Computed values

At the revPBE level, MgCrPBr (Pmm2) (+4.5% shear strain between [010] and [001]) shows a computed VBM–CBM gap of 0.00 eV.